Simulation summary

According to MACE-MPA-0 (machine-learned potential), cubic Cd4S3O [Pm-3m] (remark: doubtful: the cell and its end members may not have kept one structure) has a ΔE_mix vs. Fm-3m CdO and Fm-3m CdS of 129.9 meV per atom.